Computed values

* Ca2IrLaSr in P4/mmm: PET-OMat-S (machine-learned potential) Hill shear modulus 18.69 GPa, E_Hill 47.28 GPa, elastic stiffness coefficient c11 57.42 GPa, elastic stiffness coefficient c12 17.22 GPa, elastic stiffness coefficient c13 17.42 GPa, elastic stiffness coefficient c33 87.28 GPa
* MnTa2Ti in P4/mmm: revTPSS cell volume per atom 15.5 Å^3/atom
* O6PbRe2 in P-31m: DFT (r2SCAN) (remark: doubtful) enthalpy of formation -1.51 eV atom⁻¹
* Na2SICl3Br2 in Fmm2: DFT (PBEsol) softest optical mode frequency at q = 0 (negative if unstable) -43.60 cm^-1, average high-frequency dielectric constant 4.792, n_avg (long-wavelength limit, mean over directions) 2.189
* InMg2Pd3 in R-3m: DFT (PBEsol) (remark: without LO-TO splitting) highest-frequency Γ mode without LO–TO splitting 303 cm^-1
* Al3As2P in P6_3mc, uniaxial strain ε = -2% along [1-100]: DFT (LDA) calculated E_g 1.27 eV
* Mo2NiRu3 in P3m1, +0.75% shear deformation between [11-20] and [1-100]: DFT (PBEsol) electronic density of states near the Fermi level (within about 0.2 eV) 1.052 states/eV per atom, elastic strain energy 0.212 meV per atom, τ_shear 0.695 GPa
* CsLi2O4RbZn2 in C222, uniaxial strain ε = -2% along [001]: r2SCAN+D3(BJ)-ATM static dielectric constant κ 11.7
* NbIrNiZn in I-4m2: PBEsol+DMFT calculated E_g 0.00 eV
* GaHf2Sb3 in P-4m2, at p = 4.5 GPa: PET-MAD-S 1.6 (machine-learned potential) (remark: without LO-TO splitting) highest-frequency Γ mode without LO–TO splitting 202 cm^-1
* AgS2Y in C2: DFT (PBEsol) (remark: without LO-TO splitting) highest-frequency Γ mode without LO–TO splitting 286 cm^-1
* NiCu4 in C2/m: DFT (PBEsol) a-axis length 4.319 angstrom, lattice parameter b 2.506 angstrom, lattice parameter c 10.33 angstrom, ρ 9.381 g cm⁻³, mean nearest-neighbour distance 2.486 angstrom, average bond length from Ni to its 12 closest atoms 2.490 angstrom
* Ge5Si3 in Cm: GFN1-xTB (tight binding) (remark: without LO-TO splitting) highest-frequency Γ mode without LO–TO splitting 327 cm^-1
* AlMo4Nb in P-3m1: hybrid DFT (HSE06) softest optical mode frequency at q = 0 (negative if unstable) 157.6 cm^-1
* Be3Cd2S3Se2 in Imm2: DFT (PBEsol) Hill shear modulus 33.44 GPa, E_Hill 87.24 GPa, Poisson's ratio (Hill) 0.304, aggregate compressional wave velocity V_P 5.186 km/s, transverse elastic wave velocity in the polycrystal 2.750 km/s
* Mn6GaSn2Si3 in Cmmm, at 16 GPa: MACE-MPA-0 (machine-learned potential) (remark: doubtful: it relaxed to a cell whose proportions differ from the given one's by over 8%) cell volume per atom 12.2 Å^3/atom
* Cl3InK in R3: MACE-MPA-0 (machine-learned potential) bulk modulus 16 GPa
* TiNiRu5 in P4/mmm: DFT (r2SCAN) ρ 10.22 g cm⁻³, mean nearest-neighbour distance 2.505 angstrom, a-axis length 3.739 angstrom, lattice parameter c 7.112 angstrom, average distance from the Ru site to its first coordination shell 2.648 angstrom
* Nb2WC2 in R3m: optB88-vdW cell volume per atom 12.6 Å^3/atom
* LiRh2Mg in Fm-3m: optB86b-vdW bulk modulus 113 GPa
* Hg6Se5Te in P3m1, keeping the Cd6Se5Te lattice: hybrid DFT (HSE06) calculated E_g 0.00 eV
* CGe2Si5 in Pmm2: HISS (remark: without LO-TO splitting) highest-frequency Γ mode without LO–TO splitting 756 cm^-1
* Ag2CdGeSe2Te2 in C2: DFT (LDA) cell volume per atom 27.5 Å^3/atom
* Cd2Se3TeZn2 in Cm: DFT (PBEsol) enthalpy of formation -0.54 eV atom⁻¹